HSE06 gives CdSe3Zn2 (P3m1) (at 1.5 GPa) a volume change of -2.467 %. HSE06 predicts that MgSe2Te2Zn3 (P3m1) (at 8 GPa) has a volume change of -11.73 %. r2SCAN gives ordered NbGa0.5Al1.5 (R-3m) (at 9 GPa) a volume change of -5.201 %. r2SCAN predicts that BeZnGe2N4 (I-4) (at 3 GPa) has a volume change of -1.470 %.